Q: What does r²SCAN+rVV10 give for Si₀.₇₆B₀.₂₄O₀.₇₅N₀.₇₅ glass (remark: a learned potential made the glass)?
A: The density is 2.605 g/cm³, the Young's modulus is 148 GPa, the mean coordination of the cations is 3.74, the mean bond length is 1.641 Å and the formation energy is -1.84 eV/atom.

Task: estimate the r²SCAN+rVV10 result for ZrO₂/Lu₂O₃-doped HfO₂ glass (12.1 mol% ZrO₂ and 9.9 mol% Lu₂O₃) (remark: a learned potential made the glass).
Answer: density 8.925 g/cm³, Young's modulus 148 GPa, mean coordination of the cations 6.42, mean bond length 2.134 Å and formation energy -3.73 eV/atom